crystal & case & functional & remark & mean optical permittivity \\
\hline
Zr-doped o-HfO$_{2}$ (Pca2₁) at 50% of the cation sites, with the dopants layered in successive adjacent cation planes perpendicular to b & unstrained Hf$_{16}$Zr$_{16}$O$_{64}$ supercell & PBEsol & not checked against measurements & 5.33 \\
(In, Ta) co-doped monoclinic ZrO$_{2}$ (P21/c) with 3.12% In and 3.12% Ta on the cation sites & 0 GPa, Zr$_{30}$InTaO$_{64}$ quasirandom supercell, single configuration & LDA & not checked against measurements & 5.31 \\
Ba-doped, O-deficient tetragonal Hf$_{0.5}$Zr$_{0.5}$O$_{2}$ (P42/nmc) with Ba on 6.25% of cation sites and compensating vacancies on 3.12% of O sites & 0 GPa, Hf$_{15}$Zr$_{15}$Ba$_{2}$O$_{62}$ quasirandom supercell, single configuration & LDA & not checked against measurements; the tetragonal cell is distorted, and is tetragonal only on average & 5.26 \\
tetragonal (P42/nmc) HfO2 with Ta on 12.5% of the cation sites and N on 6.25% of the anion sites & stress-free, one quasi-random Hf28Ta4O60N4 cell & LDA & not checked against measurements; the tetragonal cell is distorted, and is tetragonal only on average & 5.51 \\
tetragonal (P42/nmc) ZrO2 with Er on 6.25% of the cation sites and compensating vacancies on 1.56% of the O sites & clamped to the polar phase's (001) plane at 0% biaxial strain, in its own lowest orientation, one quasi-random Zr30Er2O63 cell & r²SCAN+rVV10 & not checked against measurements & 5.01 \\
(Gd, Nb)-codoped t-Hf$_{0.5}$Zr$_{0.5}$O$_{2}$ (P42/nmc) with dopants on 12.5% and 12.5% of cation sites, respectively & 0 GPa, Hf$_{12}$Zr$_{12}$Gd$_{4}$Nb$_{4}$O$_{64}$ quasirandom supercell, single configuration & r²SCAN+rVV10 & not checked against measurements & 4.98 \\
monoclinic HfO$_{2}$ (P21/c) alloyed with Te at 3.12% of the metal sites & 0 GPa, Hf$_{31}$TeO$_{64}$ quasirandom supercell, single configuration & r2SCAN & not checked against measurements & 4.61 \\
vacancy-compensated Zn-doped Pca2₁ Hf$_{0.5}$Zr$_{0.5}$O$_{2}$, Zn on 9.38% of cation sites and vacancies on 4.69% of O sites & 0 GPa, Zr$_{15}$Hf$_{14}$Zn$_{3}$O$_{61}$ quasirandom supercell, single configuration & HSE06 & not checked against measurements & 4.44 \\